Calculated properties

Calculations on BaSrPt$_2$Al$_{12}$ (#139) with OFR2 (remark: doubtful: it includes the strain energy of another functional's geometry) yield an energy of mixing from BaPtAl6 and SrPtAl6 in the P4/mmm structure of 0.722 meV/atom.